Calculated properties

bare rutile SnO2(110), surface Sn atom (bonded to 5 O, and to O of the adsorbate; 1.4 Å below the adsorbate-free surface's top heavy atom) beside the adsorbed product of the step MoO2Cl2 → MoO2Cl* + Cl*, coverage 0.78 per nm² / r2SCAN ΔSCF on r2SCAN+rVV10 geometries (remark: its lab check passed, but had no case like this; its calibration, in a metal, may not carry over; the product may have lower forms) / core-level Sn 3d5/2 binding energy (from the vacuum level of the adsorbate-free surface, calibrated to one measured line) 493.42 eV
MeOH adsorbed on fluorinated anatase TiO2(101), with 5.2 terminal F and 5.2 bridging F per nm², coverage 0.86 per nm², intact / RPBE-D3//r2SCAN+rVV10 (remark: not checked against measurements) / adsorption energy (negative if bound) -0.33 eV
V/h-BN free-standing monolayer with a pentagon-heptagon grain boundary, tilt angle 21.8°, homoelemental B-B bonds (one V atom), adsorbed from above / r2SCAN+rVV10 / Bader charge of V 0.49 e / Hirshfeld moment of V 4.04 μB / net spin moment 5 μB / shortest V-N distance 2.24 Å / shortest V-B distance 2.51 Å
Si0.5Ge0.5(100)-(2×1):Cl (one Cl per dimer atom), etch step (*Ge)SiCl3 → *GeCl + SiCl2(g) (SiCl2 leaving; once the site has reacted with 2 Cl2), at the Si that starts bonded to Cl at 2.07, Cl at 2.07, Cl at 2.08, Cl at 2.69 and Ge at 2.55 Å, whose 2.07 Å bond breaks, whose 2.55 Å bond breaks, 1.22 nm² cell / r2SCAN+rVV10 (remark: not checked against measurements; includes the strain of a crowded layer; may include the relief of strain in an etched pit; one random arrangement of the alloy; other bonds change too) / reaction energy (to the adsorbed products, before desorption) 0.95 eV
gas-phase dissociative ionization e⁻ + Ta(O)H(OiPr)2 → Ta(O)H(OiPr)⁺ + OiPr + 2 e⁻ / ωB97M-V//ωB97X-D3(BJ) (remark: not checked against measurements) / thermochemical threshold energy at 0 K 12.76 eV
β-trisilicon tetranitride, substitutional erbium on the silicon site / r²SCAN (remark: this charge state isn't settled) / Bader charge of the Er atom (defect charge +2) 2.05 e / Bader charge of the Er atom (defect charge +1) 2.03 e
hydroxylated monoclinic ZrO2(-111), with 4.5 bridging OH per nm², bis(ethylcyclopentadienyl)ruthenium adsorbed on a full inhibitor layer of ethanol (bound by EtOH + OH* → C2H5O* + H2O; 4.5 per nm²), 1.33 nm² cell, gas at 10 Pa / transition-state theory on optB88-vdW//r2SCAN+rVV10 (remark: not checked against measurements; with estimated vibrations) / log10 of the equilibrium fractional coverage by the intact molecule, ignoring reactions (250 °C) -6.7
amorphous Ta2O5 with 4.7 OH per nm², reaction O-[C3H9Si]* + Hf(NMe2)4 → O-Hf(NMe2)3* + [C3H9Si]NMe2 (Hf(NMe2)4 = tetrakis(dimethylamido)hafnium) at a full inhibitor layer of (dimethylamino)trimethylsilane (bound by SiMe3(NMe2) + H* → SiC3H9* + C2H7N; 3.9 per nm²), 1.27 nm² cell, gas at 10 Pa / transition-state theory on ωB97M-V//r2SCAN+rVV10 (remark: not checked against measurements; from a constrained structure, not a true saddle; one patch of a glass that a learned potential made; the final products' energy is unknown; the slab has a lower form; with estimated vibrations) / log10 of the net rate per site in s⁻¹, ignoring competing reactions (150 °C) -35.3 / log10 of the net rate per site in s⁻¹, ignoring competing reactions (250 °C) -29.9 / log10 of the net rate per site in s⁻¹, ignoring competing reactions (350 °C) -26.2